Crystal	Symmetry	Functional	Remark	Formation energy [eV per atom]
Hf2MoC3	P-3m1	WC	doubtful: it includes the strain energy of another functional's geometry	-0.75
NaLiSe	F-43m	RPA@r2SCAN	-	-1.32